We ran DFT-r2SCAN on TiCoPdGa (I-4m2) (at 4 GPa) (remark: without LO-TO splitting) and found that its highest optical phonon frequency at Γ is 291 cm⁻¹. We ran DFT-PBEsol on CuAu2SbSe4 (I-42m, no. 121) (at 1.5 GPa) (remark: without LO-TO splitting) and found that its highest optical phonon frequency at Γ is 210 cm⁻¹. When TiHfSi2S8 (I-4m2, no. 119) (-2.25% uniaxial strain along [100]) is calculated with PET-MAD-S 1.6 (machine-learned potential), the atomic volume is 20 Å³/atom. When IrTiGe (P-6m2, no. 187) is calculated with DFT-PBEsol, the mean density of states in a window of roughly ±0.2 eV centred on EF is 0.651 states/eV per atom, the avg. Fermi velocity vF is 4.318 10⁵ m/s, the modulus of rigidity (Hill average) is 84.31 GPa, the Young's modulus (Voigt–Reuss–Hill average) is 223.4 GPa, the C11 is 389.9 GPa and the C12 is 236.7 GPa.